* carbon substituting for oxygen together with added hydrogen near the amorphous HfO2/amorphous InGaZnO4 interface, in the amorphous InGaZnO4, 1.0 Å away from interface 2: hybrid DFT (HSE06) (remark: one site in one model; the passivant doesn't stay bonded at the defect; this method missed its lab check) isotropic C-13 hyperfine coupling of the atom with the most spin (charge state +4) 33.0 MHz